Computed values

When Fe_Zr in t-ZrO₂ is calculated with hybrid DFT (HSE06) (remark: this charge state isn't settled), the nearest-neighbour Fe–O distance, charge state +6 is 1.74 Å, the Fe dopant offset from the lattice site at q = +6 is 0.82 Å, the nearest-neighbour Fe–O distance, charge state +3 is 1.78 Å, the Fe dopant offset from the lattice site at q = +3 is 0.71 Å, the nearest-neighbour Fe–O distance, charge state -1 is 1.94 Å and the Fe dopant offset from the lattice site at q = -1 is 0.00 Å.